Calculated properties

At the HSE06 on r2SCAN geometries level, an In atom (bonded to 6 O at 2.09 to 2.29 Å) in reduced-density amorphous InGaZnO4 (ρ = 5.53 g cm⁻³) (pristine, quenched model 3) (remark: such values missed their lab check, which had only other elements; a learned potential made the glass) shows a ¹¹⁵In quadrupole coupling C_Q (eQV_zz/h) of -242 MHz.